Simulation summary

[r2SCAN] orthorhombic AlIn2Pd5 (Pbam): density = 10.28 g/cc, energy above the lowest-energy combination of other phases = 4 meV per atom, E_coh per atom = 4.28 eV/atom, DOS at the Fermi level = 0.35 per eV per atom
[r2SCAN] tetragonal BNi8Zn8 (I4/mmm): density = 8.52 g/cc, energy above the lowest-energy combination of other phases = 63 meV per atom, E_coh per atom = 3.42 eV/atom, DOS at the Fermi level = 0.33 per eV per atom
[r2SCAN] B2 MgAg (Pm-3m): density = 6.09 g/cc, energy above the lowest-energy combination of other phases = -29 meV per atom, E_coh per atom = 2.50 eV/atom, DOS at the Fermi level = 0.27 per eV per atom [measured: density = 6.111 g/cm³ (beta', single crystal, 77 K)]
[r2SCAN] rhombohedral C6Ir2Ta2Ti5 (R-3m): density = 10.22 g/cc, energy above the lowest-energy combination of other phases = 125 meV per atom, E_coh per atom = 7.43 eV/atom, DOS at the Fermi level = 0.35 per eV per atom
[r2SCAN+rVV10] PbSb2(PO4)2(P2O7)2 (R-3): density = 4.06 g/cc, energy above the lowest-energy combination of other phases = 36 meV per atom, E_coh per atom = 4.99 eV/atom
[r2SCAN+rVV10] monoclinic C11O20S2 (Pc): density = 1.74 g/cc, energy above the lowest-energy combination of other phases = 35 meV per atom, E_coh per atom = 5.71 eV/atom
[r2SCAN] tetragonal Ba6Hf4O13 (P4/mmm): density = 7.47 g/cc, energy above the lowest-energy combination of other phases = 20 meV per atom, E_coh per atom = 6.65 eV/atom, DOS at the Fermi level = 0.04 per eV per atom
[r2SCAN] rhombohedral C2O2ScZr2 (R-3m): density = 5.45 g/cc, energy above the lowest-energy combination of other phases = 441 meV per atom, E_coh per atom = 7.03 eV/atom, DOS at the Fermi level = 0.36 per eV per atom